DFT results

r²SCAN gives the (10-10) facet of TiIrZn (No. 164) a surface formation energy of 1.75 J/m².
DD-r²SCANH with spin-orbit coupling gives Ag2SiSe3 (No. 36) an E_g^dir − E_g (DD-r2SCANH) of 0.30 eV.
r²SCAN gives LaScGe3 (No. 194) an incompressibility of 80 GPa.
r²SCAN+rVV10 gives zircon-type holmium vanadate a heat of formation of -3.36 eV/atom.
r²SCAN, for its lowest face gives YHf2N3 (No. 164) a surface formation energy per unit area of 1.54 J/m² and a Φ of 1.77 eV.
r²SCAN gives Zr8ON2 (No. 12) a heat of formation of -1.30 eV/atom.
r²SCAN+rVV10 predicts that LaGa (No. 12) has a heat of formation of -0.69 eV/atom.
r²SCAN+rVV10 gives the (111) surface of La3TiO (Pm-3m) a surface formation energy of 1.10 J/m².
r²SCAN gives YMgAu (P-62m) a rigidity modulus of 25 GPa and a Young modulus of 68 GPa.
r²SCAN gives MgZn4Se5 (I-4) a net magnetization of 0.00 μB/atom.
r²SCAN+rVV10, against HSE06's band edges predicts that a Fe-for-Ge substitution (Fe_Ge) in PdGeS3 (No. 12) has a donor transition level below the conduction band minimum of 2.22 eV, an acceptor ionisation energy (E_A − E_V) of 1.12 eV and a depth of the deepest CTL from the closest band edge of 1.10 eV.
r²SCAN gives the (100) facet of HfSb (No. 198) a work function φ of 4.05 eV.
r²SCAN+rVV10 predicts that HfTiN2 (No. 166) has an incompressibility of 280 GPa.
the study of doping limits (r²SCAN, against HSE06's band edges) gives MgGa2GeN4 (No. 31) a Fermi-level limit for hole doping, measured upward from the top of the valence band of 1.59 eV and an n-type Fermi-level limit below E_C of 1.01 eV.
r²SCAN+rVV10 gives the (0001) surface of Bi2Se (P-3m1) a surface formation energy of 0.30 J/m².
r²SCAN+rVV10 gives the (112) surface of Mg7Tl5 (Cmmm) a work function φ of 3.83 eV.